{"formula": "Ga3Pd7", "sg": "C2/m, monoclinic", "xc": "DFT-r2SCAN", "computed band gap [eV]": 0.00}
{"formula": "(100) C15 Co2Zr surface", "xc": "DFT-r2SCAN", "r2SCAN-calculated hydrogen adsorption energy ΔE_H [eV]": -0.76, "r2SCAN-calculated sulfur adsorption energy ΔE_S [eV]": -3.17, "difference in adsorption energies (H minus S) at the r²SCAN level [eV]": 2.40}
{"formula": "CaZn2F6", "sg": "P-31m", "xc": "r2SCAN+rVV10", "formation energy [eV per atom]": -3.15}
{"formula": "Co2IPr2", "sg": "P63/mmc, hexagonal", "xc": "DFT-r2SCAN", "density [g/cm3]": 6.81, "energy relative to competing phases [meV per atom]": -74, "density of states at the Fermi level [per eV per atom]": 0.52}
{"formula": "Sr15CaNb8O24N8", "sg": "Cm", "xc": "DFT-r2SCAN", "formation energy [eV per atom]": -2.70}
{"formula": "MgCd3S4", "sg": "P-43m", "case": "Bi on S's site", "xc": "the study of a defect (r2SCAN+rVV10, along one configuration coordinate)", "FWHM of the defect emission band at 300 K [eV]": 0.34, "Huang-Rhys factor of the defect": 16.5}
{"formula": "Ga2SSi", "sg": "I-42d, tetragonal", "case": "element: Si", "xc": "r2SCAN, with a core hole", "average Si 2p3/2 binding energy (core-hole method) [eV]": 97.77, "range of Si 2p3/2 core-level binding energies across sites [eV]": 0.00}
{"formula": "Al3La2Pt4", "sg": "Cmce, orthorhombic", "xc": "DFT-r2SCAN", "rigidity modulus [GPa]": 40, "Young's modulus [GPa]": 109}
{"formula": "beta-molybdenum monoboride", "sg": "Cmcm, orthorhombic", "xc": "DFT-r2SCAN", "formation energy [eV per atom]": -0.52, "measured": "MoB (phase not stated): formation enthalpy = -21 kcal/mol (298 K)"}
{"formula": "(041) SSb surface", "sg": "P21/c, monoclinic", "xc": "r2SCAN+rVV10", "E_surf [J m-2]": 0.19}
{"formula": "Cu2ScZn", "sg": "P63/mmc, hexagonal", "xc": "DFT-r2SCAN", "formation energy [eV per atom]": -0.28}
{"formula": "(110) InSb2Te surface", "sg": "P4/mmm, tetragonal", "xc": "r2SCAN+rVV10", "E_surf [J m-2]": 0.40}